According to r²SCAN, the (100) face of SrCaPd₂Sn₄ (space group Amm2, orthorhombic) (top layer half a layer of Sn, then Sn and SrPd) has a WF of 4.41 eV.
According to r2SCAN+rVV10, the (103) face of Ca₁₀Bi₄O₃ (space group I4/mmm, tetragonal) (top layer half a layer of Ca, then CaO) has a Δz of surface Ca (positive away from the slab center) of 0.11 Å.